DFT results

According to PBEsol on HSE06 geometries, In_Hf in monoclinic HfO2 (charge 0, spin 1/2, about C1 symmetry, nucleus: O with 2 Hf at 2.07 to 2.11 Å, 1 O at 2.33 Å and 1 In at 2.49 Å, with the most spin) (remark: a lower, rearranged state exists) has an isotropic ¹⁷O hyperfine constant A_iso of -26.3 MHz, an anisotropic ¹⁷O hyperfine coupling constant b (A∥ = a + 2b) of -71.8 MHz, a ¹⁷O nuclear quadrupole coupling e²Qq/h of -8.35 MHz and a site spin magnetisation (Voronoi-cell integration) of 0.473 electrons.